First-principles data

Q: What does HSE06-D3(BJ)//r2SCAN+rVV10 with a ωB97M-V cluster correction give for the etch step (*Si)(*SiF)2SiF + HCl(g) → (*Si)(*SiF)SiClF + *SiHF (HCl breaking the Si-Si chain bond) on Si(110) with a monolayer of F (one on each outermost Si atom) (in-plane cell area of 1.25 nm²) (remark: not checked against measurements)?
A: The initial-state adsorption energy Ead (negative for binding) is -0.20 eV and the ΔE (separated reactants → product) is 0.11 eV.

Q: What does rev-vdW-DF2//r2SCAN+rVV10 give for the reaction O-WF5* + H2 → O-WHF4* + HF (co-reactant's ligand exchange; following O-H* + WF6 → O-WF5* + HF; the grafted W is bonded to one O of the surface) on silanol-terminated SiO₂(101) in the α-cristobalite structure, αOH = 4.9 OH/nm² (single silanols only) (surface supercell of 1.63 nm²) (remark: not checked against measurements)?
A: The pre-reaction adsorption energy, negative when bound is -0.07 eV, the ΔE_rxn from the separated reactants to the separated products is 1.58 eV, the reaction energy from separated reactants to adsorbed products, before desorption is 1.08 eV and the energy of desorption of the gaseous product is 0.51 eV.

Task: estimate the rev-vdW-DF2//r2SCAN+rVV10 result for the reaction SnCl4(g) → SnCl3* + Cl* (dissociative adsorption; SnCl3 goes to the Ge rest atom and Cl to the Ge adatom) at an adatom and the nearest rest atom (bare Ge and bare Ge) on clean (111) surface of germanium in its 2×2 adatom reconstruction (surface supercell of 1.66 nm²) (remark: not checked against measurements).
Answer: pre-reaction adsorption energy, negative when bound -1.10 eV and reaction energy ΔE, separated reactants → product -1.82 eV